r2SCAN+rVV10 predicts that SnSF2 (P21/m) has a density of 4.47 g/cm³ and a cohesive energy of the solid of 3.86 eV atom⁻¹.

r²SCAN gives orthorhombic titanium iron germanide TiFeGe (Pnma) a density of 6.83 g/cm³, a decomposition energy (negative if stable) of -46 meV per atom, a cohesive energy of the solid of 4.92 eV atom⁻¹ and a DOS(E$_{F}$) of 0.25 per eV per atom.

r2SCAN+rVV10 predicts that orthorhombic manganese scandium chromium telluride MnScCrTe$_{4}$ (Imma) has a density of 5.46 g/cm³, a decomposition energy (negative if stable) of 39 meV per atom and a cohesive energy of the solid of 3.87 eV atom⁻¹.

r2SCAN+rVV10 gives hexagonal Nb$_{2}$Mn$_{3}$Al intermetallic (P6$_{3}$/mmc) a density of 7.16 g/cm³, a decomposition energy (negative if stable) of -13 meV per atom, a cohesive energy of the solid of 4.81 eV atom⁻¹ and a DOS(E$_{F}$) of 0.58 per eV per atom.